First-principles data

Compound; Space group; Theory; Result
ZrMnGe; Pnma; r²SCAN; "degree of spin polarization of the current 0.0 %; minimum plasma frequency over all directions 1.11 eV; largest principal plasma frequency 1.70 eV; electron mean free path–resistivity product λρ_0 58.0 10⁻¹⁶ Ω m²; ρ × λ (best axis) 43.1 10⁻¹⁶ Ω m²; product of bulk resistivity and mean free path along the least favourable axis 90.2 10⁻¹⁶ Ω m²"
Fe₃Rh₂Ge; P3̄m1; r2SCAN+rVV10; "degree of spin polarization of the current 87 %; √⟨v_F²⟩ 5.38 10⁵ m/s; minimum plasma frequency over all directions 3.31 eV; electron mean free path–resistivity product λρ_0 15.9 10⁻¹⁶ Ω m²; ρ × λ (best axis) 13.1 10⁻¹⁶ Ω m²; product of bulk resistivity and mean free path along the least favourable axis 27.2 10⁻¹⁶ Ω m²"